Ta11Cr (Cmmm), +2.4% biaxial strain in the (001) plane; SCAN+rVV10; density of electronic states g(E) within roughly 0.4 eV on either side of the Fermi level: 1.251 states/eV per atom
AsO2 (Pmna), pressure: 3 GPa; vdW-DF-C09; density of electronic states g(E) within roughly 0.4 eV on either side of the Fermi level: 0.040 states/eV per atom
Cd3SnF2 (Cmcm), pressure: 1 GPa; r2SCAN; density of electronic states g(E) within roughly 0.4 eV on either side of the Fermi level: 0.164 states/eV per atom
Hf8NiAg3 (P4/mmm); PBEsol; density of electronic states g(E) within roughly 0.4 eV on either side of the Fermi level: 0.556 states/eV per atom
Hf2CoIn (P4/mmm), spins alternating (110) planes; PBEsol+SOC; density of electronic states g(E) within roughly 0.4 eV on either side of the Fermi level: 0.979 states/eV per atom; maximum local spin moment: 0.549 Bohr magnetons; magnitude of the largest atomic orbital magnetic moment: 0.057 Bohr magnetons; energy relative to the ferromagnetically initialized state: -1.63 meV per Co atom
TaWSn2S8 (P3m1), on the lattice of TaWV2S8; r2SCAN; density of electronic states g(E) within roughly 0.4 eV on either side of the Fermi level: 0.250 states/eV per atom
pyrite-type PdSe2; LDA (VWN); density of electronic states g(E) within roughly 0.4 eV on either side of the Fermi level: 0.551 states/eV per atom
NbRu4Al3 (I4_1/amd); HSE06; density of electronic states g(E) within roughly 0.4 eV on either side of the Fermi level: 0.330 states/eV per atom
VTi5C6 (C2/m), biaxial ε_∥ = +1.5%, (100) plane; TM; density of electronic states g(E) within roughly 0.4 eV on either side of the Fermi level: 0.262 states/eV per atom
Mg8Ag6AlGa (I4/mmm); HSE06; density of electronic states g(E) within roughly 0.4 eV on either side of the Fermi level: 0.262 states/eV per atom
TaHf5O12 (C2/m), lattice fixed to that of TaTi5O12; PBEsol; density of electronic states g(E) within roughly 0.4 eV on either side of the Fermi level: 0.230 states/eV per atom
Cu2PtNiAl4 (Fmm2); r2SCAN; density of electronic states g(E) within roughly 0.4 eV on either side of the Fermi level: 0.231 states/eV per atom; energy difference ΔE with respect to the P4/mmm ordered configuration: -12.10 meV per atom